Simulation summary

* MgCdSeS (Pmm2), -2.25% biaxial strain in the (001) plane: HSE06 longest distance from Se to its first shell of neighbours 2.804 Å, strain normal to the (001) plane 1.772 %
* Cs2KCo3Se6 (No. 12), +1.2% biaxial strain in the (100) plane: HSE06 longest distance from Se to its first shell of neighbours 2.498 Å, strain normal to the (100) plane -1.015 %
* Y2In2Se5S (No. 8), -4.5% uniaxial strain along [001]: r²SCAN+D3(BJ) longest distance from Se to its first shell of neighbours 2.761 Å, mean transverse strain 1.527 %
* α-germanium(II) selenide, -1.5% biaxial strain in the (001) plane: r²SCAN+rVV10 longest distance from Se to its first shell of neighbours 2.563 Å, strain normal to the (001) plane 1.901 %